DFT results

| crystal | symmetry | method | remark | mixing energy relative to Cu<sub>2</sub>ZnIn<sub>2</sub>S<sub>5</sub> and Cu<sub>2</sub>ZnIn<sub>2</sub>Se<sub>5</sub> in the Cm structure [meV per atom] |
|---|---|---|---|---|
| Cu<sub>2</sub>ZnIn<sub>2</sub>Se<sub>4</sub>S | Cm, no. 8 | SCAN+rVV10 | doubtful: it includes the strain energy of another functional's geometry | 0.295 |